Computed values

Formula & Space group & Theory & Density of states within about 0.4 eV of the Fermi level [states/eV per atom] & Energy of mixing from AlP and AlN in the F-43m structure [meV/atom] \\
\hline
Al2PN & #115 & PBEsol & 0.148 & 275.3 \\